CaC2As2 (space group P-1) by r2SCAN → atomic volume 17.9 Å³ per atom
La2HfO5 (space group C2/c) by r2SCAN → atomic volume 14.2 Å³ per atom
TlRbI$_{2}$Br$_{2}$ (space group Pnna) by HSE06 → computed minimum vertical gap between the valence and conduction bands 2.55 eV, crystal density 4.10 g/cm³, formation energy ΔE$_{cp}$ relative to the most competing phases 1 meV per atom
Ti$_{2}$AlAgO$_{6}$ (space group C2/m) by r2SCAN → E$_{form}$ -2.78 eV/atom